{"compound": "monoclinic Bi2Ca2O2Se3", "space_group": "C2/m", "method": "r2SCAN+SOC", "remark": "The undoped crystal's own electrons and holes change the coefficient by 10 μV/K or more up to 10¹⁸ per cm³ at 900 K, and the second set's often at heavier doping and lower temperature too. Those values hang on the gap, and on giving electrons and holes the same relaxation time. r2SCAN usually makes a gap too narrow. HSE06 gives these bands a gap of 0.97 eV", "undoped Seebeck coefficient (600 K) [μV/K]": 144, "undoped Seebeck coefficient (900 K) [μV/K]": 139}
{"compound": "hexagonal AuBaP", "space_group": "P6_3/mmc", "method": "r2SCAN+SOC", "remark": "The undoped crystal's own electrons and holes change the coefficient by 10 μV/K or more up to 10²⁰ per cm³ at 300 K, up to 10²⁰ at 600 K and up to 10²⁰ at 900 K, and the second set's often at heavier doping and lower temperature too. Those values, of which some even have their sign reversed, hang on the overlap, and on giving electrons and holes the same relaxation time. r2SCAN can close a real gap", "undoped Seebeck coefficient (a, 300 K) [μV/K]": -23, "undoped Seebeck coefficient (a, 600 K) [μV/K]": -26, "undoped Seebeck coefficient (a, 900 K) [μV/K]": -20, "undoped Seebeck coefficient (c, 300 K) [μV/K]": -53, "undoped Seebeck coefficient (c, 600 K) [μV/K]": -94, "undoped Seebeck coefficient (c, 900 K) [μV/K]": -124}
{"compound": "chalcopyrite In0.5Al0.5As", "method": "r2SCAN+SOC", "undoped Seebeck coefficient (900 K) [μV/K]": -482}
{"compound": "orthorhombic GeSe3TeZr", "space_group": "Cmc2_1", "method": "HSE06+SOC", "undoped Seebeck coefficient (600 K) [μV/K]": 22, "undoped Seebeck coefficient (900 K) [μV/K]": 24}